Computed values

GLLB-SC gives antifluorite Na2Se [Fm-3m] (-1% biaxial strain in the (110) plane) a calculated E$_g$ (direct) of 4.843 eV.

PBE gives Cd$_3$SeTe$_2$ [Cm] (+0.5% uniaxial strain along [001]) an orientationally averaged effective hole mass (harmonic average) of 0.146 m0.

PBEsol gives FeCrSiGe [P2$_1$] a ΔE$_f$ of -0.28 eV/atom.

PET-MAD-S 1.6 (machine-learned potential) predicts that Cs$_2$Pb$_2$Cl$_3$Br$_3$ [Pmmm] (remark: without LO-TO splitting) has a maximum zone-center phonon frequency (no LO-TO splitting) of 218 1/cm.

PBEsol predicts that SnSiGe2 [Fmm2] has a maximum first-shell bond length around silicon of 2.563 Å.

MACE-MPA-0 (machine-learned potential) gives MoCrAlC [P63mc] a G$_H$ of 98.31 GPa, a Hill Young's modulus E$_H$ of 250.0 GPa, a stiffness matrix element C11 of 295.5 GPa, a stiffness matrix element C12 of 109.2 GPa, a stiffness matrix element C13 of 124.5 GPa and a stiffness matrix element C33 of 339.6 GPa.

WC gives Cs2MnSe2 [Ibam] (on the lattice of Cs2MnTe2) a net magnetic moment μ of 1.00 Bohr magnetons per atom.

PBEsol gives MgCoO$_2$ [Pmn2$_1$] a largest local magnetic moment (spin contribution) of 2.497 μ_B.

LDA gives Ti$_2$CO$_2$ [I$\bar{4}$m2] (+2.4% biaxial strain in the (110) plane, other dimensions held) a calculated E$_g$ (direct) of 0.805 eV.

PBEsol gives HfCoNiSi$_2$ [I$\bar{4}$m2] (+1% uniaxial strain along [110], other dimensions held) an average DOS within approximately ±0.2 eV of the Fermi level of 0.668 states/eV per atom, a spin polarisation near the Fermi level of 3.27 %, a largest local magnetic moment (spin contribution) of 0.369 μ_B, a strain-induced change in total energy of 0.955 meV per atom and a stress along the uniaxial loading direction (positive for tension) of 2.846 GPa.

GFN1-xTB (tight binding) gives In$_2$AlGaN$_4$ [Cm] (-0.5% biaxial strain in the (100) plane) a strain-induced change in total energy of 0.501 meV per atom and a mean biaxial stress (tension positive) of -0.842 GPa.

PET-OMAD-S (machine-learned potential) predicts that B2 AlPd [Pm$\bar{3}$m] (-1.6% uniaxial strain along [110]) (remark: without LO-TO splitting) has a maximum zone-center phonon frequency (no LO-TO splitting) of 247 1/cm.